Calculated properties

ωB97M-V/C-PCM//B3LYP-D4 predicts that the aqueous cleavage of the Si-O bond of Si(OSiH3)(OH)2-OSiH3 (a cluster model of SiO2) by water (helped by ethylenediamine) (3 further explicit waters, etchant at 1 mol/L, associative path) (remark: this method missed its lab check; the change with temperature is unreliable) has a log₁₀(k_TST/s⁻¹) per bond (80 °C, [etchant] = 1 M) of 3.0.

r2SCAN+rVV10 gives cation-anion co-doped m-HfO2 (P21/c), Y on 6.25% of cation sites, F on 3.12% of anion sites (fully relaxed, single Hf30Y2O62F2 SQS) (remark: not checked against measurements) a shortest pseudocubic lattice parameter of 5.119 angstrom, a median of the three pseudocubic lattice parameters of 5.192 angstrom and a longest pseudocubic lattice constant of 5.289 angstrom.

r2SCAN on r2SCAN+rVV10 geometries predicts that the reaction Si-O + H2 → Si-H + H-O of one molecule with one Si-O bond in phosphosilicate glass with one P to eight Si (modelled as Si32P4O74) (at one 1.63 Å bond picked for a low product, with the attacked Si bonded to 4 O, and the leaving O to 2 Si at an angle of 156° to the bond) (remark: not checked against measurements; the glass is a bond-switching model) has an initial-state energy (molecule next to the bond) referenced to the free gas and the bare glass of 0.33 eV.

rev-vdW-DF2 gives H loss from cyclic CCHCHCHCHCH* to cyclic CCCHCHCHCH* and adsorbed H on Al-terminated RuAl(100) (remark: this method missed its lab check) an E_TS − E_IS, with the adsorbed reactant as initial state of 1.25 eV.

DFT (PBEsol) gives the band of the bend of NH bonded to three Al (2 modes per cell) at the reacting site after the step N2H4(g) → N2H3* + H* (at two bonded surface atoms (bare Al and bare N)) on clean AlN(10-10) (cell area 1.2 nm²) (remark: not checked against measurements; the product may have lower forms; rough, from few k-points) a per-cell infrared absorption intensity summed over x and y in the surface plane of 480 km/mol.

PBEsol ΔSCF on r2SCAN+rVV10 geometries predicts that a surface O atom (bonded to Si, and to Al of the adsorbate; 0.4 Å below the adsorbate-free surface's top heavy atom) beside the adsorbed product of the step O-AlMe(OiPr)* + NH3 → O-Al(NH2)(OiPr)* + CH4 (earlier: AlMe2(OiPr) monomer binds at O-H and loses Me as CH4) on SiO2(101) (α-cristobalite, single SiOH: 4.9 nm⁻²) (adsorption density 0.61 nm⁻²) (remark: its lab check passed, but had no case like this; the product may have lower forms) has an O 1s binding energy (referenced to the vacuum level of the adsorbate-free surface, calibrated to one measured line) of 536.92 eV and a binding energy offset of the oxygen 1s photoemission peak from the substrate's own peak of -1.02 eV.

DFT (r2SCAN) gives Zr at the fcc Cu Σ5 (310)[001] symmetric tilt GB (one solute per 0.81 nm² of boundary area) (remark: this method missed its lab check) a solute binding energy at the most stable site relative to a substitutional site in bulk Cu, negative if bound of -1.71 eV.

PBEsol on HSE06 geometries predicts that a Si dangling bond (backed by one Ge, one O and one Si) with P in place of the Si (charge 0; 0.5 Å into the Si0.75Ge0.25 from the Si0.75Ge0.25/SiO2 interface at the channel's upper face; nearest its centre are P at 0.0 Å, O at 1.7 Å and Si at 2.3 Å) in a stack of HfO2/SiO2 gate stack on Si0.75Ge0.25(001) biaxially strained to Si (remark: atoms' shifts narrowly missed their lab check; one small model of the interface; the alloy is an ordered stand-in) has a change in initial-state O 1s binding energy caused by the defect at one atom 1.7 Å from its centre of 0.32 eV, a change in initial-state Si 2p binding energy caused by the defect at one atom 2.3 Å from its centre of 0.26 eV, a change in initial-state Ge 2p binding energy caused by the defect at one atom 2.3 Å from its centre of 0.19 eV, a change in initial-state O 1s binding energy caused by the defect at one atom 3.0 Å from its centre of -0.06 eV, a change in initial-state Si 2p binding energy caused by the defect at one atom 3.2 Å from its centre of 0.06 eV and a change in initial-state O 1s binding energy caused by the defect at one atom 3.3 Å from its centre of -0.05 eV.